{"compound": "ScGe₃As₅", "space_group": "P3m1", "method": "r2SCAN+rVV10", "energy of formation [eV/atom]": -0.21}
{"compound": "ScBiTe₃", "space_group": "P2₁/m", "method": "r²SCAN", "energy of formation [eV/atom]": -0.85}
{"compound": "Pd₅Ni₃Se₂", "space_group": "P1", "method": "r²SCAN", "energy of formation [eV/atom]": -0.05}
{"compound": "Y3Fe4Ni2Ge6", "space_group": "I4/mmm", "method": "GGA-PBEsol", "energy of formation [eV/atom]": -0.60}
{"compound": "MoW₂N₅", "space_group": "C222₁", "method": "r²SCAN", "energy of formation [eV/atom]": -0.25}
{"compound": "BP3N6", "space_group": "P1", "method": "r²SCAN", "energy of formation [eV/atom]": -0.55}
{"compound": "Sc2RhIr4AlB2", "space_group": "P4/mbm", "method": "r²SCAN", "energy of formation [eV/atom]": -1.01}
{"compound": "ordered Ta₀.₅Nb₀.₅GeAs₃", "space_group": "C2/m", "method": "r2SCAN+rVV10", "energy of formation [eV/atom]": -0.32}